{"formula": "La2 Mg1 N2 (110) surface", "sg": "I4/mmm, #139", "case": "thickness t = 10.6 Å", "xc": "r2SCAN+SOC", "theoretical band gap E_g [eV]": 0.00}
{"formula": "Cu3 In2 Pd4", "sg": "C2/m, #12", "xc": "HSEsol", "theoretical band gap E_g [eV]": 0.00}
{"formula": "Ag3 C6 K1 Rb2", "sg": "C2/m, #12", "xc": "hybrid DFT (HSE06)", "theoretical band gap E_g [eV]": 3.49}
{"formula": "Mo1 S1 Se3 W1", "sg": "P2/m, #10", "xc": "HISS", "theoretical band gap E_g [eV]": 1.48}
{"formula": "VO₂(R)", "case": "(110) slab, thickness t = 9.6 Å", "experiment": "bulk VO2 (monoclinic, P21/c): optical gap = 0.62 eV (semiconducting phase, just below the 340 K transition, optical measurements)", "xc": "hybrid DFT (HSE06)", "theoretical band gap E_g [eV]": 0.00}
{"formula": "Cr1 Ni2 (001) surface", "sg": "I4/mmm, #139", "case": "thickness t = 16.0 Å", "xc": "DFT (PBEsol)", "theoretical band gap E_g [eV]": 0.00}
{"formula": "Ir1 V8 (100) surface", "sg": "I4/mmm, #139", "case": "thickness t = 4.4 Å", "xc": "hybrid DFT (HSE06)", "theoretical band gap E_g [eV]": 0.00}
{"formula": "β-WB (100) surface", "sg": "Cmcm, #63", "case": "thickness t = 4.7 Å", "experiment": "bulk WB (β, orthorhombic Bf CrB-type, Cmcm): band gap = 0 eV (metallic, no gap)", "xc": "hybrid DFT (HSE06)", "theoretical band gap E_g [eV]": 0.00}